LaCo2NiB2 (Cmmm) by r2SCAN meta-GGA => lowest principal value of ρ_e-ph at 300 K from the r2SCAN functional 9.52 μΩ·cm, r2SCAN electrical resistivity anisotropy ratio (max/min) 3.63, phonon-limited resistivity at 77 K from the Ziman formula (r2SCAN) 2.41 μΩ·cm, phonon-limited temperature coefficient of resistivity α (r2SCAN, 300 K) 0.39 % per K, Drude momentum relaxation time at T = 300 K calculated with r²SCAN 16.6 fs, r2SCAN plasma frequency 4.16 eV
tetragonal MgPtAl (No. 129) by r²SCAN, for the best-conducting or the mean polarisation (remark: above a zero of ε1 at 7.72 eV that is too damped to count) => lowest plasmon energy ħω_p (highest-conductivity or averaged polarization) 17.25 eV
K3Cu3Bi2 (R-3m) by HSE06 hybrid DFT => computed minimum vertical gap between the valence and conduction bands 1.74 eV
tetragonal HfZr2Zn (No. 123) by PBEsol with the coupling to phonons => electronic heat capacity coefficient γ_el 18.71 mJ/(mol K²)
FeTe (Amm2) by r2SCAN meta-GGA => formation energy from the elements 0.06 eV atom⁻¹
tetragonal NbS (No. 109) by r2SCAN meta-GGA => magnetic moment per atom 0.00 μB/atom
orthorhombic ScGaSeS2 (No. 31) by r2SCAN meta-GGA => mean atomic volume 22.6 Å3/atom
rhombohedral HfGe2O6 (No. 146) by HSE06 hybrid DFT => computed band gap 6.07 eV
trigonal PbGe4SiTe6 (No. 156) by r²SCAN+rVV10 => mean atomic volume 27.9 Å3/atom
tetragonal TiCrH3 (No. 129) by r2SCAN meta-GGA => formation energy from the elements -0.29 eV atom⁻¹
rhombohedral AgBiO2 (No. 166) by HSE06 hybrid DFT => computed band gap 1.84 eV
TlCaBr3 (Cmcm) by r²SCAN+rVV10 => formation energy from the elements -1.78 eV atom⁻¹
Ti2CH2 (P-3m1), element: Ti by r²SCAN, with a core hole => mean Ti 2p3/2 BE (with core hole) 454.42 eV, maximum Ti 2p3/2 BE difference between sites 0.00 eV
orthorhombic In4As2Se3 (No. 44) by HSE06 hybrid DFT => computed minimum vertical gap between the valence and conduction bands 0.92 eV
orthorhombic KCa4(BO3)3 (No. 38) by r2SCAN meta-GGA => formation energy from the elements -3.00 eV atom⁻¹
hexagonal TaTc6Ga (No. 187) by r2SCAN meta-GGA => density 11.84 g/cm3, cohesive energy 6.01 eV atom⁻¹, DOS at the Fermi level 1.072 per eV per atom